Within r²SCAN, tetragonal CoCrIrPdPtZn3 (space group P4/nmm) is found to have an average volume per atom of 13.3 Å³/atom.
Within r²SCAN+rVV10, BaCuMgAlSe4 (space group I-4) is found to have a heat of formation of -1.28 eV/atom.
Within r²SCAN+U, orthorhombic MnO3Te (space group Pnma) is found to have a density of 5.83 g/cm^3 and a decomposition energy (negative if stable) of 38 meV atom⁻¹.
Within r²SCAN, orthorhombic BiGaO3 (space group Cmcm) is found to have a K_0 of 136 GPa.
Within r²SCAN, tetragonal As2RhRuV2 (space group P-4m2) is found to have a modulus of rigidity (G) of 52 GPa and a modulus of elasticity in tension of 142 GPa.
Within r²SCAN+U, rhombohedral Gd3O6Ti (space group R3) is found to have a heat of formation of -3.58 eV/atom.
monoclinic CaO4RbV (space group P21/m) was studied in r²SCAN, where its heat of formation equals -2.82 eV/atom.
triclinic Al3BO6 (space group P-1) was studied in HSE, where its theoretical minimum direct band gap equals 7.76 eV.
Within r²SCAN, rhombohedral Ca3Se5Si (space group R-3m) is found to have a net magnetic moment μ of 0.00 μB/atom.
orthorhombic Mn3S4 (space group Cmmm) was studied in r²SCAN+rVV10, where its average volume per atom equals 17.8 Å³/atom.
SiF4 (space group I-43m) was studied in r²SCAN+rVV10, where its density equals 2.40 g/cm^3, its decomposition energy (negative if stable) equals -3327 meV atom⁻¹ and its cohesive energy (E_coh) equals 5.07 eV/atom. Experiment gives SiF4 (I-43m) a density of 2.12 g/cm³ (cubic).
Within HSE06 fit to orders, Monte Carlo, monoclinic F15Fe2Mn2Os (space group C2/c) (transition: Néel) is found to have a Néel point from a fit to magnetic orders with the HSE06 hybrid functional of 263 K.